Compound; System; Theory; Remark; Result
amorphous In-Ga-O with In:Ga = 1:2; "In atom (bonded to 5 O; to 6 O without the defect; 3.98 Å from the defect) at an O vacancy holding one H (charge -1; as H on metal; the missing O was bonded to 1 In and 3 Ga; nearest metals In at 2.0 Å, Ga at 2.1 Å, Ga at 2.2 Å, Ga at 2.4 Å and Ga at 3.2 Å)"; HSE06 on r²SCAN geometries; "such values missed their lab check, which had only other elements; a learned potential made the glass; metals trap two of the electrons, and in HSE06 such forms are almost never as stable as charge +1"; quadrupole coupling C_Q of ¹¹⁵In -274 MHz
amorphous InGaZnO4 (a-InGaZnO4); "In atom (bonded to 4 O; to 5 O without the defect; 2.06 Å from the defect) at an O vacancy (charge 0; the missing O was bonded to 3 In; nearest metals In at 1.7 Å, In at 1.8 Å, In at 2.1 Å, Zn at 3.1 Å and In at 3.2 Å)"; HSE06 on r²SCAN geometries; "such values missed their lab check, which had only other elements; a learned potential made the glass"; quadrupole coupling C_Q of ¹¹⁵In 197 MHz
In-Ga-Zn oxide (amorphous, 5:1:3 metal atomic ratio); "In atom (bonded to 5 O; 3.14 Å from the defect) at an O vacancy holding two H (charge +2; as one H on metal and a hydroxyl; the missing O was bonded to 3 In and 1 Zn; nearest metals In at 2.1 Å, In at 2.1 Å, In at 2.6 Å, Zn at 2.7 Å and In at 3.6 Å)"; LAK on r²SCAN geometries; "such values missed their lab check, which had only other elements; a learned potential made the glass; includes a lasting rearrangement of the glass"; quadrupole coupling C_Q of ¹¹⁵In -202 MHz
amorphous In2O3; "In atom (bonded to 5 O; 3.67 Å from the defect) at interstitial H (charge -1; as H on metal; nearest metals In at 1.8 Å, In at 2.0 Å, In at 2.8 Å, In at 3.2 Å and In at 3.3 Å)"; HSE06 on r²SCAN geometries; "such values missed their lab check, which had only other elements; a learned potential made the glass; usually not the lowest form at this charge"; quadrupole coupling C_Q of ¹¹⁵In 130 MHz
amorphous In-Ga-Zn oxide (In:Ga:Zn = 1:1:2); "In atom (bonded to 5 O; 3.59 Å from the defect) at interstitial H (charge -1; as a hydroxyl; nearest metals Zn at 2.3 Å, Zn at 2.5 Å, Zn at 2.6 Å, In at 2.9 Å and Zn at 2.9 Å)"; LAK on r²SCAN geometries; "such values missed their lab check, which had only other elements; a learned potential made the glass; it may ionize in a larger cell; metals trap two of the electrons, and in HSE06 such forms are almost never as stable as charge +1; includes a lasting rearrangement of the glass"; quadrupole coupling C_Q of ¹¹⁵In 233 MHz
In-Ga-Zn oxide (amorphous, 2:1:3 metal atomic ratio); "In atom (bonded to 6 O; 2.54 Å from the defect) at interstitial H (charge -1; as a hydroxyl; nearest metals Ga at 2.4 Å, Zn at 2.5 Å, Zn at 2.5 Å, In at 2.5 Å and Zn at 2.6 Å)"; LAK on r²SCAN geometries; "such values missed their lab check, which had only other elements; a learned potential made the glass; it may ionize in a larger cell; metals trap two of the electrons, and in HSE06 such forms are almost never as stable as charge +1; includes a lasting rearrangement of the glass"; quadrupole coupling C_Q of ¹¹⁵In 167 MHz
In-Ga-Zn oxide (amorphous, 3:2:1 metal atomic ratio); "In atom (bonded to 4 O; to 5 O without the defect; 2.63 Å from the defect) at an O vacancy (charge 0; the missing O was bonded to 2 In, 1 Ga and 1 Zn; nearest metals Zn at 1.7 Å, Ga at 1.7 Å, In at 2.6 Å, In at 3.0 Å and In at 3.7 Å)"; HSE06 on r²SCAN geometries; "such values missed their lab check, which had only other elements; a learned potential made the glass"; quadrupole coupling C_Q of ¹¹⁵In -409 MHz
In-Ga-Zn oxide (amorphous, 2:1:1 metal atomic ratio); In atom (bonded to 5 O at 2.06 to 2.23 Å), quenched sample no. 7, free of defects; HSE06 on r²SCAN geometries; "such values missed their lab check, which had only other elements; a learned potential made the glass"; quadrupole coupling C_Q of ¹¹⁵In 162 MHz
In-Ga-Zn oxide (amorphous, 2:1:2 metal atomic ratio); "In atom (bonded to 6 O; 2.87 Å from the defect) at interstitial H (charge +1; as a hydroxyl; nearest metals In at 2.5 Å, In at 2.7 Å, In at 2.8 Å, Zn at 2.8 Å and In at 2.9 Å)"; HSE06 on r²SCAN geometries; "such values missed their lab check, which had only other elements; a learned potential made the glass; includes a lasting rearrangement of the glass"; quadrupole coupling C_Q of ¹¹⁵In 184 MHz
amorphous In-Ga-Zn oxide (In:Ga:Zn = 10:1:1); "In atom (bonded to 6 O; 2.66 Å from the defect) at an O vacancy holding two H (charge +2; as one H on metal and a hydroxyl; the missing O was bonded to 3 In; nearest metals In at 1.8 Å, In at 2.3 Å, In at 2.3 Å, In at 3.2 Å and In at 3.6 Å)"; HSE06 on r²SCAN geometries; "such values missed their lab check, which had only other elements; a learned potential made the glass"; quadrupole coupling C_Q of ¹¹⁵In 163 MHz
amorphous In-Ga oxide (In:Ga = 3:1); In atom (bonded to 5 O at 2.02 to 2.22 Å), defect-free, quenched sample 2; HSE06 on r²SCAN geometries; "such values missed their lab check, which had only other elements; a learned potential made the glass; the sign means little, as η is near 1"; quadrupole coupling C_Q of ¹¹⁵In -299 MHz
amorphous In-Ga-O with In:Ga = 1:1; "In atom (bonded to 5 O; 3.31 Å from the defect) at interstitial H (charge -1; as a hydroxyl; nearest metals In at 2.7 Å, In at 2.7 Å, Ga at 2.9 Å, In at 3.0 Å and In at 3.0 Å)"; r2SCAN meta-GGA; "such values missed their lab check, which had only other elements; a learned potential made the glass; metals trap two of the electrons, and in HSE06 such forms are almost never as stable as charge +1"; "quadrupole coupling C_Q of ¹¹⁵In 177 MHz; field-gradient asymmetry η 0.64"